Computed values

[r2SCAN molecular dynamics] amorphous SiO2 with 2.1 OSiMe3 and 2.1 OH per nm², one impact of a neutral 50 eV Ar atom, incident along the normal, on a line that passes 1.65 Å from H 1.5 Å above the top and 0.92 Å from O 1.2 Å below the top, slab at 0 K (remark: the total energy wasn't well conserved; the slab is thin for this impact; one trajectory, not a mean; a learned potential made the glass): final kinetic energy Ek of the atoms left behind after a 439 fs simulation = 13.53 eV, increase in potential energy at the end of the 439 fs run = 15.92 eV, energy dissipated by the damping representing the surrounding solid by the end of the 439 fs run = 19.17 eV